First-principles data

According to vdW-DF3-opt2, Nb3Si2S6F6 (space group Cm) has a D_calc of 3.42 g/cc, an energy relative to competing phases of 57 meV/atom and a DOS(EF) of 0.27 per eV per atom.